Calculated properties

Q: What does r²SCAN+rVV10 give for a single Si adatom on bare GaN(10-10)?
A: The distance to the nearest N atom (at the easiest hop's saddle) is 1.94 Å, the height above the clean surface's outermost atom (at the easiest hop's saddle) is 1.40 Å, the Bader charge (at the easiest hop's saddle) is 1.06 e and the magnitude of its Hirshfeld spin moment (at the easiest hop's saddle) is 0.03 μB.

Q: What does RPBE molecular dynamics give for one impact of a neutral 6.8 eV Xe atom on bare Pt(111) surface (incident at 45° from the normal, on a line that passes 0.88 Å from Pt at the top and 1.29 Å from Pt at the top, slab at 0 K) (remark: not checked against measurements; one trajectory, not a mean)?
A: The number of the slab's bonds left broken is 0.00.

Q: What does HSE06 on r²SCAN geometries give for a Ga atom (bonded to 4 O; 3.27 Å from the defect) at an O vacancy (charge +2; the missing O was bonded to 1 In, 1 Ga and 1 Zn; nearest metals Zn at 1.7 Å, In at 2.3 Å, Ga at 2.3 Å, Ga at 3.3 Å and Zn at 3.5 Å) in a-InGaZnO4 at a low density of 4.75 g/cm³ (remark: such values missed their lab check; a learned potential made the glass)?
A: The quadrupole coupling C_Q of ⁷¹Ga is 22.2 MHz.

Task: estimate the r2SCAN result for Al impurity at the bcc-Mo Σ19(116)[1-10] STGB (one solute atom per 0.61 nm²) (remark: this method missed its lab check).
Answer: segregation energy from a substitutional site in bulk Mo (negative if bound) (most stable site) -0.67 eV

Task: estimate the LAK with a full core hole on r²SCAN geometries result for an O atom (neighbours Ga at 1.83 Å (which has 4 O), Ga at 1.83 Å (4 O), In at 2.27 Å (6 O)) in amorphous In-Ga oxide (In:Ga = 1:1) (defect-free, quenched sample 3, 1 eV broadening, energy scale calibrated to ZnO's measured peak) (remark: not checked against measurements; a learned potential made the glass).
Answer: peak cross-section of the O K-edge absorption (1st of 3 peaks) 1.01 Mb, peak cross-section of the O K-edge absorption (2nd of 3 peaks) 0.79 Mb and peak cross-section of the O K-edge absorption (3rd of 3 peaks) 0.81 Mb

Task: estimate the one-shot HSE06 on r²SCAN+rVV10 orbitals and geometries result for a free-standing (-111) film of 6 cation layers cut from monoclinic (P21/c) HfO2 (2×1 cell, bare) (remark: not checked against measurements).
Answer: surface energy (mean of both faces) 1.13 J/m2 and energy relative to the bulk monoclinic (P21/c) phase 255.7 meV per cation

Task: estimate the r²SCAN + T-matrix and Boltzmann transport result for a vacancy on the Si sublattice of zinc blende Ge0.5Si0.5 (ordered model, charge +2, no free-carrier scattering, 1e20 defects/cm³) (remark: this method missed its lab check on dopants that give free carriers; the change in the bonds probably reaches beyond the atoms calculated; the real, disordered material conducts heat much less well; a lower structure may have been missed; this charge state may not be the stable one; rough, as an atom is too loosely held to be harmonic; sensitive to a small gap between the defect's levels).
Answer: lattice thermal conductivity at 300 K (free paths limited by boundaries to 20 nm) 6.33 W/(m K), lattice thermal conductivity at 300 K (free paths limited by boundaries to 100 nm) 10.7 W/(m K) and lattice thermal conductivity at 300 K (free paths limited by boundaries to 1000 nm) 14.6 W/(m K)

Q: What does ωB97M-V//ωB97X-D3(BJ) give for the gas-phase dissociative electron attachment e⁻ + B2Br4 → BBr2BBr⁻ + Br (parent molecule: diboron tetrabromide) (remark: not checked against measurements; a ground state's spin is unsure)?
A: The thermochemical threshold energy at 0 K is 2.07 eV.

Task: estimate the rev-vdW-DF2//r²SCAN+rVV10 result for the ligand transfer F* + AlCl(CH3)2 → CH3* + AlFCl(CH3), which hands CH3 to a top Zn atom (originally bonded to 5 F) on (110) ZnF2 surface (1.65 nm² cell) (remark: r2SCAN+rVV10 missed its lab check on barriers; a higher saddle may lie on the way).
Answer: activation barrier (from the adsorbed state) 0.02 eV, transition-state energy (relative to the separated reactants) -1.76 eV, reverse barrier (from the adsorbed products) 0.03 eV and overall barrier (largest rise from any state to a later one, desorption included) 1.92 eV

Q: What does r²SCAN+rVV10 give for one tungsten atom on an unsupported, defect-free monolayer of 1H-MoS2 (remark: not checked against measurements; assumes that the spin changes freely; a lower state that displaces an atom of the sheet isn't counted)?
A: The barrier to pass through the sheet from its deepest site is 3.13 eV.

Q: What does PBEsol give for P replacing Si at the (131) twin boundary in C54-phase TiSi2 (one solute atom per 0.73 nm², with a the shortest axis and c the longest) (remark: not checked against measurements)?
A: The Rice-Wang change in the work of separation per solute atom (negative if embrittling) (solute at its most stable site on either fracture surface) is -0.31 eV.

Q: What does r²SCAN+rVV10 give for tetragonal (P42/nmc) Hf0.5Zr0.5O2:Ba with Ba at a cation-site fraction of 3.12% and compensating V_O at an O-site fraction of 1.56% (stress-free, one quasi-random Zr16Hf15BaO63 cell) (remark: the tetragonal cell is distorted, and is tetragonal only on average)?
A: The volume per cation site is 33.64 Å³.

Task: estimate the B2GP-PLYP-D3(BJ)//ωB97X-D3(BJ) result for gaseous FeI2(CO)2⁺ (quartet, rearranged, cation of: dicarbonyldiiodoiron).
Answer: electronic energy of the sextet relative to the quartet 0.12 eV

Q: What does rev-vdW-DF2 give for the reaction cyclo[CH2CHCHCHCHCH]* → C6H6* + H* on Si-terminated TiSi(210) (axes b < c < a) (remark: not checked against measurements)?
A: The reaction energy (each species adsorbed separately) is -0.42 eV.

Q: What does HSE06 on r²SCAN geometries give for an O atom (bonded to 2 In, 1 Ga and 1 Zn; to 2 In and 1 Zn without the defect; 3.63 Å from the defect) at an O vacancy holding one H (charge -1; as H on metal; the missing O was bonded to 2 In and 1 Ga; nearest metals Ga at 1.8 Å, In at 2.2 Å, In at 2.2 Å, Ga at 3.4 Å and In at 3.5 Å) in amorphous In-Ga-Zn-O (In:Ga:Zn = 2:3:1) (remark: such values missed their lab check; a learned potential made the glass; it may ionize in a larger cell; metals trap two of the electrons, and in HSE06 such forms are almost never as stable as charge +1; includes a lasting rearrangement of the glass; the sign means little, as η is near 1)?
A: The quadrupole coupling C_Q of ¹⁷O is -3.34 MHz.

Task: estimate the HISS result for a silicon vacancy in hafnon (HfSiO4) (net spin 2 μB at charge 0 and 1 μB at charge -1) (remark: the same atoms are lower as another defect; such values missed their lab check).
Answer: emission width at 0 K (electron capture at charge 0) 0.64 eV and emission width at 0 K (hole capture at charge -1) 0.58 eV

Q: What does harmonic transition-state theory on optB88-vdW//rev-vdW-DF2 give for the reaction Sc(CH3C(CH2)CH3)Cp2* → ScCp2* + CH3C(CH2)CH3* on Al/Sc-terminated Al3Sc(111) (remark: the same calculation in rev-vdW-DF2 missed its lab check on barriers; the path may rise further; only an estimate, as no saddle converged)?
A: The log10 of the forward rate constant in s⁻¹ (200 °C) is 11.8, the log10 of the forward rate constant in s⁻¹ (300 °C) is 11.8, the log10 of the forward rate constant in s⁻¹ (400 °C) is 11.9 and the log10 of the backward rate constant in s⁻¹ (300 °C, per site at unit coverages) is 6.9.

Task: estimate the RPBE//rev-vdW-DF2 result for the reaction Rh(CH2CHCH2)(CO)2(g) + 17/4 O2(g) → Rh(s) + 3 CO2(g) + 2 CO(g) + 5/2 H2O(g) (remark: this method missed its lab check, putting depositions too far uphill).
Answer: electronic reaction energy -16.29 eV, reaction free energy with each gas at 1 bar (200 °C) -17.55 eV, reaction free energy with each gas at 1 bar (300 °C) -17.81 eV and reaction free energy with each gas at 1 bar (400 °C) -18.08 eV

Task: estimate the PBE0-D3(BJ)//ωB97X-D3(BJ) result for the gas-phase dissociation MnO(OH) → Mn(OH) + O (remark: not checked against measurements).
Answer: bond dissociation energy at 0 K 4.08 eV

Task: estimate the ωB97M-V/SMD//B3LYP-D4 with no outer waters result for the aqueous equilibrium [Ni(H2O)6]²⁺ + C7H5N2⁻ ⇌ [Ni(C7H5N2)(H2O)5]⁺ + H2O (ligand, in any protonation state: benzimidazole) (remark: this method missed its lab check; the method's mean absolute error on like measurements is 8.1 log units).
Answer: log10 of the binding constant at 25 °C 9.6 and standard Gibbs energy of reaction at 25 °C -54.6 kJ/mol

Task: estimate the ωB97M-V/SMD//B3LYP-D4 result for the oxidation of the Ge-Ge bond in the SiGe cluster model GeH(SiH3)2-GeH3 by aqueous H2O2 (3 further explicit waters, etchant at 1 mol/L, one-step oxidation) (remark: this method missed its lab check; B3LYP-D4 and ωB97M-V disagree, so the saddle may be misplaced; probably too high, as this functional overestimates saddles with a long O-O bond; ωB97M-V's barriers for Ge and SiGe are far above those from measured etch rates).
Answer: gas-phase electronic part of the Gibbs energy barrier at 25 °C 74.7 kJ/mol, continuum solvation part of the Gibbs energy barrier at 25 °C 60.6 kJ/mol, zero-point part of the Gibbs energy barrier at 25 °C -3.0 kJ/mol, thermal enthalpy part of the Gibbs energy barrier at 25 °C 1.2 kJ/mol and entropic (-TΔS) part of the Gibbs energy barrier at 25 °C 50.9 kJ/mol

Task: estimate the HSE06 result for F-for-Se substitution in a freestanding monolayer of InSe (remark: such values missed their lab check).
Answer: transition level above valence band (+1/0) 1.50 eV, transition level below conduction band (+1/0) 0.76 eV, transition level relative to the vacuum level (+1/0) -4.93 eV, transition level above valence band (0/-1) 1.84 eV, transition level below conduction band (0/-1) 0.43 eV and transition level relative to the vacuum level (0/-1) -4.60 eV

Task: estimate the r²SCAN+rVV10 result for polar orthorhombic (space group No. 29) ZrO2 with Si on 6.25% of cation sites and uncompensated V_O on 1.56% of the O sublattice (stress-free, one quasi-random Zr30Si2O63 cell) (remark: not checked against measurements).
Answer: lattice constant a 5.285 Å, lattice constant b 5.044 Å and lattice constant c 5.049 Å

Task: estimate the PBEsol result for Ni3Sn-type La3Al [P63/mmc] (r2SCAN structure).
Answer: mean Fermi velocity 3.49 ×10⁵ m/s

Q: What does B2GP-PLYP-D3(BJ)//ωB97X-D3(BJ) give for the gas-phase dissociation MoMeCl → MoCl + CH3 (remark: not checked against measurements)?
A: The bond dissociation energy at 0 K is 2.32 eV.

Q: What does r²SCAN+rVV10//rev-vdW-DF2 give for atomic hydrogen bound to Ru(0001) in the presence of 1.3 preadsorbed Cp ligands per nm² (1.59 nm² cell) (remark: the same calculation in rev-vdW-DF2 missed its lab check on clean surfaces; the clean surface's cell may differ in width)?
A: The change in adsorption energy from the clean surface (positive if weaker) is 0.02 eV.

Q: What does rev-vdW-DF2 on r²SCAN+rVV10 geometries give for one Cu atom on freestanding single-layer graphene hosting a DV(555-777) defect (remark: the same calculation in r2SCAN+rVV10 missed its lab check)?
A: The binding energy (at its deepest site, against the free atom, positive if bound) is 1.32 eV, the energy relative to the free atom (at the transition state for passing through) is 2.25 eV, the energy relative to an adatom on the pristine sheet (at its deepest site) is -0.94 eV and the energy relative to an adatom on the pristine sheet (at the transition state for passing through) is 2.64 eV.

Task: estimate the r2SCAN result for vacancy-compensated La-doped Pca2₁ ZrO2, La on 12.5% of cation sites and vacancies on 3.12% of O sites ((111) film at 0% biaxial strain, one quasi-random Zr28La4O62 cell, single domain, axis 1 the long one and 3 along the polarization as counted from fluorite) (remark: not checked against measurements; the polar phase is strongly distorted).
Answer: elastic constant C44 65 GPa, elastic constant C55 53 GPa and elastic constant C66 72 GPa

Task: estimate the r²SCAN+rVV10 result for the reaction Ti-O + H2O → Ti-OH + H-O of one molecule with one Ti-O bond in vitreous TiSi2O6 (at one 1.75 Å bond picked for a low transition state, with the attacked Ti bonded to 4 O, and the leaving O to 2 Ti at an angle of 99° to the bond, at the transition state) (remark: a learned potential made the glass; other bonds change too; the attacked bond doesn't fully break).
Answer: imaginary wavenumber with the rest of the glass held still 597 cm-1, distance from the attacked Ti to the leaving O 1.98 Å, distance from the attacked Ti to the molecule's O 2.15 Å, distance from the molecule's O to the transferred H 1.13 Å and distance from the leaving O to the transferred H 1.30 Å

Q: What does HSE06 give for Sn on Se's site in free-standing monolayer 2H-MoSe2 (remark: not checked against measurements)?
A: The formation energy when neutral (from α-Sn and solid Se) is 2.78 eV.

Q: What does PBEsol ΔSCF on HSE06 geometries give for a C atom (bonded to 1 H at 1.08 Å and 3 Si at 1.86 to 1.88 Å; bonded to the added H; 3.9 Å into the 4H-SiC from the interface at the Si face (0001) of 4H-SiC) (the lower in binding energy of 2 such) at a Si vacancy with added 4 H (charge 0; 3.2 Å into the 4H-SiC from the interface at the Si face (0001) of 4H-SiC) in a stack of SiO2 on polar 4H-SiC surfaces (remark: atoms' shifts narrowly missed their lab check; one small model of the interface)?
A: The core-level C 1s binding-energy shift (relative to the same atom without the defect) is 0.00 eV, the initial-state part of the C 1s shift (relative to the same atom without the defect) is -0.26 eV and the final-state (screening) part of the C 1s shift (relative to the same atom without the defect) is 0.26 eV.

Task: estimate the PBEsol ΔSCF on r²SCAN+rVV10 geometries result for a Si atom (in H7NSi3; bonded to 2 H and N, and to Co of the surface; one of 2 alike) of reacted trisilylamine (split into H7NSi3 (on Co and Si), H (on Co) and H (on Co and Si)) on Si-terminated bare CoSi2(111) surface (outermost trilayer Si-Co-Si) (coverage 0.91 per nm²) (remark: not checked against measurements; other products may be lower).
Answer: core-level Si 2p3/2 binding-energy shift (relative to Si bonded to 3 H and N in gaseous SiH3(NSi2H6), after adding the adsorbate-free surface's work function) -1.52 eV